Calculated properties

Crystal  Symmetry  Case  Functional  Remark  Result
monoclinic hafnium(IV) oxide  -  defect pair of a N interstitial defect and a N interstitial defect, charge -1, spin 1/2, about Ci symmetry, nucleus: O with 3 Hf at 2.06 to 2.11 Å and 1 N at 2.34 Å, 2.34 Å from the atom with the most spin, mean of 2 alike  r²SCAN on HSE06 geometries  in a test radical the isotropic part was over 25% off the all-electron value  ¹⁷O Fermi contact term -7.71 MHz; uniaxial hyperfine constant b of the oxygen-17 nucleus (A∥ = a + 2b) -4.30 MHz
α-aluminum(III) oxide  R3̄c, rhombohedral  substitutional Fe impurity at the Al site, charge +1, spin 1, about C1 symmetry, nucleus: O with 1 Fe at 1.87 Å and 3 Al at 1.88 to 2.03 Å, 1.87 Å from the atom with the most spin, the lower in isotropic coupling's size of 2 such  HSE06  -  ¹⁷O Fermi contact term -0.49 MHz; uniaxial hyperfine constant b of the oxygen-17 nucleus (A∥ = a + 2b) 4.75 MHz; ¹⁷O CQ -5.10 MHz; asymmetry parameter η 0.74; Voronoi spin population of the atom 0.001 electrons; PAW-sphere p spin population of the atom -0.005 electrons
m-zirconium(IV) oxide  -  substitutional N impurity at the O site, charge 0, spin 1/2, on the O site with 3 Zr at a mean 2.09 Å, about C1 symmetry, nucleus: O with 4 Zr at 2.16 to 2.27 Å, 2.99 Å from the atom with the most spin, mean of 2 alike  DD-PBE0 on HSE06 geometries  this charge is never the stable one  ¹⁷O Fermi contact term -4.26 MHz; uniaxial hyperfine constant b of the oxygen-17 nucleus (A∥ = a + 2b) -2.30 MHz; ¹⁷O CQ -0.75 MHz; Voronoi spin population of the atom 0.014 electrons
InGaZnO₄ (indium gallium zinc oxide)  P2/m, monoclinic  defect pair of a substitutional N impurity at the O site and an In monovacancy, Ga and Zn ordered in rows, charge 0, spin 1, on the In site with 6 O at a mean 2.19 Å and the O site with 1 Ga and 3 In at a mean 2.15 Å, about C1 symmetry, nucleus: O with 1 N at 1.23 Å, part of the defect, 1.23 Å from the atom with the most spin  r²SCAN on HSE06 geometries  in a test radical the isotropic part was over 25% off the all-electron value  ¹⁷O Fermi contact term -51.3 MHz; uniaxial hyperfine constant b of the oxygen-17 nucleus (A∥ = a + 2b) 38.7 MHz
quartz (silicon(IV) oxide)  P3₂21, trigonal  defect pair of a substitutional Mg impurity at the Si site and a substitutional N impurity at the O site, charge +2, spin 1/2, about C1 symmetry, nucleus: O with 1 N at 1.31 Å and 1 Si at 1.69 Å, 1.31 Å from the atom with the most spin  PBEsol on HSE06 geometries  -  ¹⁷O Fermi contact term -48.0 MHz; uniaxial hyperfine constant b of the oxygen-17 nucleus (A∥ = a + 2b) -25.0 MHz; ¹⁷O CQ -10.9 MHz; Voronoi spin population of the atom 0.145 electrons
HfZrO₄ (hafnium zirconate)  Pc, monoclinic  substitutional Al impurity at the Hf site, polar orthorhombic phase, Hf and Zr in alternate (001) planes, charge +1, spin 1, about C1 symmetry, nucleus: O with 1 Hf at 2.02 Å, 1 Zr at 2.12 Å and 1 O at 2.26 Å, 2.78 Å from the atom with the most spin  r²SCAN on HSE06 geometries  a lower, rearranged state exists; in a test radical the isotropic part was over 25% off the all-electron value  ¹⁷O Fermi contact term -36.6 MHz; uniaxial hyperfine constant b of the oxygen-17 nucleus (A∥ = a + 2b) -45.0 MHz